First-principles data

With DFT-r2SCAN, we obtain for Ag diffusion along the Σ5 (001) twist grain boundary in fcc Cu (remark: this method missed its lab check) a migration energy of the Ag–vacancy pair on Cu sites along [310] of 0.48 eV, a migration energy of the Ag–vacancy pair on Cu sites along [1̄30] of 0.60 eV, a migration energy of the Ag interstitial or interstitialcy along [310] of 0.84 eV and a migration energy of the Ag interstitial or interstitialcy along [1̄30] of 0.81 eV.